Crystal	Case	Method	Remark	Aluminum 2p3/2 ionisation energy referred to the adsorbate-free surface's vacuum level after calibration against a single measured line [eV]
a-Al$_{2}$O$_{3}$ (7.2 F/nm²)	surface Al atom (bonded to F and 3 O, and to F of the adsorbate; 1.3 Å below the adsorbate-free surface's top heavy atom) beside reacted XeF2 (split into Xe (with no bond to the surface) and 2 × F (on Al)), at a coverage of 0.90/nm²	r2SCAN ΔSCF on r2SCAN+rVV10 geometries	its lab check passed, but had no case like this; one small patch, and a learned potential made the glass; the surface is metastable, as it has a lower form; its calibration, in a metal, may not carry over; other products may be lower	81.57